First-principles data

Calculations on Ti substituting for Sb in famatinite Cu3SbS4 [I-42m] (1 in 4) with SevenNet-l3i5 (machine-learned potential) yield a substitution energy of -3.08 eV. With HSE06 hybrid DFT, we obtain for substitutional Al on the In site in Ba2AuInO4 [P4/mmm] (1/4 substitution) a substitution energy of -3.70 eV. Calculations on substitutional Ge on the C site in Al2CS [P-4m2] (1/8 substitution) with HSE06 hybrid DFT (remark: doubtful: it includes the strain energy of another functional's geometry) yield a substitution energy of 1.24 eV. With MACE-MPA-0 (machine-learned potential), we obtain for substitutional Ni on the Pt site in Pt2B [P63/mmc] (1/16 substitution) a substitution energy of 0.18 eV.